First-principles data

[rev-vdW-DF2] SiFI3 adsorbed on the Si-terminated NbSi2(10-12) surface: vibrational zero-point energy change accompanying adsorption = 0.01 eV, sum of net atomic Bader charges over the adsorbate = -0.02 e, ΔΦ_ads at an area of 1.53 nm² per adsorbate = -0.27 eV, highest harmonic vibrational frequency of the adsorbate = 849 1/cm
[r²SCAN] tantalum phosphide (I41md, #109), freestanding [110]-oriented nanowire, 0.77 nm in diameter,, 14 atoms per repeat, as Ta7P7 (remark: partly reconstructed from the ideal cut): average bond length change upon relaxation from the ideal cut = 3.1 %, maximum transverse internuclear separation d_max in the wire = 7.1 angstrom
[rev-vdW-DF2] Sb in place of one Ru atom 4.6 Å below the Ru(10-10) surface (remark: this method missed its lab check on pure metals): substitutional impurity formation energy (μ_Sb set by gaseous SbH3 minus 3/2 H2, μ_Ru by bulk solid Ru) = -0.42 eV
[r²SCAN] In-Ga-Zn oxide (amorphous, 5:1:6 metal atomic ratio), Zn atom (bonded to 4 O; 3.57 Å from the defect) at an O vacancy holding two H (charge +2; as one H on metal and a hydroxyl; the missing O was bonded to 2 In and 1 Ga; nearest metals Ga at 1.7 Å, In at 2.1 Å, Zn at 3.2 Å, In at 3.3 Å and Zn at 3.4 Å) (remark: not checked against measurements; a learned potential made the glass; without the cell's charged background, about 0.2 eV higher per unit of positive charge; with the core hole its sign may differ): ΔEB(Zn 1s, initial state) with respect to the pristine-film Zn average = 0.27 eV, initial-state ΔBE(Zn 1s) vs. the same atom without the defect = 0.00 eV
[r2SCAN+rVV10] clean Si(001)-(2×1) surface, reaction GeH3CH3(g) → GeH2CH3* + H* (dissociative adsorption) at neighbouring atoms of two dimers in one row (bare Si and bare Si), 2.36 nm² cell (remark: this method missed its lab check on barriers): activation barrier relative to the adsorbed state = 0.41 eV, saddle-point energy relative to the separated reactants = -0.23 eV
[r2SCAN+rVV10] hydroxylated anatase TiO2 (001) facet with 4.7 singly coordinated OH groups per nm², Ti atom (in C4H12N2Ti; bonded to 2 N, and to 3 O of the surface) of the adsorbed product of the step O-H* + O-Ti(NMe2)3* → (O)2Ti(NMe2)2* + HNMe2 (earlier: Ti(NMe2)4 binds at O-H and loses NMe2 as HNMe2), coverage 0.78 per nm² (remark: the real surface's full reconstruction is left out; the product may have lower forms): shortest Ti-N bond distance = 1.92 angstrom, largest bonded Ti–N distance = 2.03 angstrom, closest Ti–O contact distance to the surface = 1.88 angstrom, d_max(Ti–O) to the surface = 2.07 angstrom, z coordinate relative to the highest non-hydrogen atom of the slab without adsorbate = 0.3 angstrom
[transition-state theory on ωB97M-V//r2SCAN+rVV10] amorphous Al2O3 film surface with an areal OH density of 7.2/nm², reaction O-H* + MoO2Cl2 → O-MoO2Cl* + HCl at a full inhibitor layer of pyridine (bound by pyridine → pyridine*; 0.9 per nm²), 1.11 nm² cell, gas at 10 Pa (remark: not checked against measurements; one patch of a glass that a learned potential made; the slab has a lower form; with estimated vibrations): log10(net TOF / s⁻¹) at 250 °C, without competing reactions = 3.4, log10(net TOF / s⁻¹) at 400 °C, without competing reactions = 4.1, log10(net TOF / s⁻¹) at 550 °C, without competing reactions = 3.9
[HSE06] an adatom of O on free-standing monolayer BiOCl (remark: a further charge may be stable): upper end of the range of stable charges = 2 e, lower limit of the stable charge-state range = -2 e
[optB88-vdW//r2SCAN+rVV10] bare W(110), reaction CoCp2 → C10H9Co* + H* (by C-H scission; CoCp2 = bis(cyclopentadienyl)cobalt), 1.13 nm² cell (remark: r2SCAN+rVV10 missed its lab check on barriers; the adsorbed molecule has a nearly broken bond): activation energy from the adsorbed state = 0.59 eV
[PBEsol (partly with r2SCAN force constants) + T-matrix and Boltzmann transport] zincblende aluminum arsenide (F-43m, #216), C-on-Al substitution, charge +1, no free-carrier scattering (remark: the same calculation in r2SCAN missed its lab check on dopants that give free carriers; the defect's scattering is probably a little low): lattice thermal conductivity κL (300 K, 1e17 defects/cm³) = 70.4 W/m·K, lattice thermal conductivity at room temperature for a defect concentration of 1 × 10¹⁸ cm⁻³ = 69.6 W/m·K, κ_lat(300 K) at a defect concentration of 1×10¹⁹ cm⁻³ = 62.5 W/m·K, lattice thermal conductivity at room temperature for a defect concentration of 1 × 10²⁰ cm⁻³ = 39.4 W/m·K, κph (T = 300 K, n_def = 1 × 10²¹ cm⁻³) = 17.9 W/m·K
[ωB97M-V//ωB97X-D3(BJ)] gaseous TaOF, name: fluorooxotantalum (remark: spin-contaminated): Ta 6s AO contribution to the ionized MO (vertical ionization) = 56 %, Ta 5d AO contribution to the ionized MO (vertical ionization) = 34 %, contribution from outside the free atoms' occupied shells to the orbital emptied by vertical ionisation = 7 %, r_rms (ionized orbital, vertical ionization) = 1.6 angstrom
[transition-state theory on rev-vdW-DF2//r2SCAN+rVV10] β-Si3N4(0001) with 6.0 OH and 6.0 NH per nm², reaction O-H* + Ru(tmm)(CO)3 → O-Ru(CO)3(tmm·H)* (Ru(tmm)(CO)3 = tricarbonyl(trimethylenemethane)ruthenium) at a full inhibitor layer of bis(dimethylamino)dimethylsilane (bound by SiMe2(NMe2)2 + H* → SiC4H12N* + C2H7N; 2.0 per nm²), 1.50 nm² cell, gas at 10 Pa (remark: not checked against measurements; a structure isn't fully relaxed; from a constrained structure, not a true saddle; the slab has a lower form; with estimated vibrations): log10 of the rate constant from the adsorbed state in s⁻¹ at 250 °C = -26.9
[r²SCAN] In-Ga-Zn oxide (amorphous, 3:1:2 metal atomic ratio), In atom (bonded to 5 O; 2.76 Å from the defect) at interstitial H (charge -1; as a hydroxyl; nearest metals Zn at 2.3 Å, Zn at 2.5 Å, In at 2.8 Å, In at 2.8 Å and Zn at 2.9 Å) (remark: such values missed their lab check, which had only other elements; a learned potential made the glass; it may ionize in a larger cell; metals trap two of the electrons, and in HSE06 such forms are almost never as stable as charge +1): ¹¹⁵In nuclear quadrupole coupling constant (C_Q) = 181 MHz, quadrupolar asymmetry = 0.76
[r2SCAN+rVV10] RuAl(001)/BaTiO3(001)/RuAl(001) capacitor (P4mm film, Ru-terminated electrodes) under short-circuit boundary conditions, 17 cation planes thick, ending in BaO, CsCl-type RuAl strained to fit the film, abrupt single-domain model (remark: not checked against measurements; the electrode is strained by up to 5.9%; carriers spilled into the film in r2SCAN+rVV10, so barriers and fields reflect a pinned band edge, not the interface): Pz(E = 0) of the mid-film structure = 31.3 μC/cm², D at the film center = 31.0 μC/cm²
[LDA] parallel two-layer stack with ZrSe2 (AbC) below and HfSe2 (BcA) above, sites lettered from the bottom, anions in capitals, strained to a common lattice (remark: not checked against measurements; rough, as the gap is nearly or fully closed): absolute VBM position (referenced to the vacuum above) = -5.553 eV, conduction band minimum relative to the top vacuum level = -5.476 eV
[CCSD(T)//ωB97X-D3(BJ)] electron-impact ion-pair formation from gas-phase Hf(SH)2 yielding Hf(SH)⁺ and SH⁻ (remark: not checked against measurements): thermochemical threshold Eth(0 K) = 8.61 eV
[RPBE//rev-vdW-DF2] Mo(NH)(PF3)(ads) on β-Mo2N(001) (Mo/N-term.) (remark: the same calculation in rev-vdW-DF2 missed its lab check; some starts fell apart, so it may be short-lived): formation energy relative to Mo(s), HF(g), PH3(g), NH3(g) and H2(g) = -0.47 eV
[RPBE] the Ru vacancy on Ru/Si-terminated CsCl-type RuSi(110), ideal cut (remark: the same calculation in r2SCAN missed its lab check on pure metals' adatoms): migration barrier along [001] = 1.82 eV, ΔEf + ΔEm for diffusive transport along [001], stoichiometric crystal at 300 °C = 2.09 eV, barrier height for migration crosswise to [001] = 2.96 eV, effective diffusion barrier across [001], formation energy plus migration barrier, stoichiometric crystal at 300 °C = 3.23 eV
[r2SCAN on r2SCAN+rVV10 geometries] C in place of N at the 180° domain wall on (11-20) in wurtzite AlN, the armchair inversion boundary, charge -1, one defect per 107 Å² of wall (remark: not checked against measurements; uncorrected for its images' field, which can attract the wall): energy of attraction between the defect and the domain wall (negative if they repel) = -0.006 eV, defect energy offset between the two domains, magnitude = 0.000 eV
[HSE06 on r2SCAN+rVV10 geometries] wurtzite Al0.67Sc0.33N with Mg on 8.33% of the cation sites and Ti on 8.33% of the cation sites, stress-free, one quasi-random Al24Sc16Ti4Mg4N48 cell (remark: this method missed its lab check): calculated band gap Eg (counting any defect levels) = 3.07 eV
[HSE06 on r2SCAN geometries] InGaZnO4 (amorphous, low density, 4.75 g/cm³), Ga atom (bonded to 4 O; 3.74 Å from the defect) at an O vacancy holding two H (charge +2; as one H on metal and a hydroxyl; the missing O was bonded to 1 In, 1 Ga and 1 Zn; nearest metals Ga at 1.8 Å, In at 2.1 Å, Zn at 2.6 Å, Ga at 3.1 Å and Zn at 3.8 Å) (remark: such values missed their lab check; a learned potential made the glass): ⁷¹Ga QCC (C_Q) = -23.5 MHz
[r²SCAN] a Si dangling bond (backed by three N) near the interface of SiO2 on Si3N4, 2.0 Å into the amorphous Si3N4 from interface 1 (remark: one site in one model; the same calculation in HSE06 missed its lab check): effective correlation energy U for defect charge q = 0 = 1.79 eV
[r²SCAN] F dopant at the O site of amorphous In-Ga-O with cation ratio In:Ga = 1:5, at an O site originally bonded to Ga at 1.84 Å, Ga at 1.84 Å, Ga at 1.92 Å (remark: a learned potential made the glass; not checked against measurements; one site in one model): ΔE_rxn of O vacancy filling (½F2 reference, charge 0 → +1, EF = EC, negative when favored) = -3.85 eV, ΔE_rxn of O vacancy filling (½F2 reference, charge +2 → +1, EF = EC, negative when favored) = -4.97 eV
[RPBE//r2SCAN+rVV10] clean copper (111) surface, inhibitor layer of 1,3-diisopropylimidazol-2-ylidene (bound by IiPr → IiPr*), 1.48 nm² cell (remark: r2SCAN+rVV10 missed its lab check on layers' densities and losses): reaction energy per added molecule from 0 to 0.7 per nm² = -0.34 eV, reaction energy per added molecule from 0.7 to 1.3 per nm² = 0.11 eV, reaction energy per added molecule from 1.3 to 2 per nm² = 3.08 eV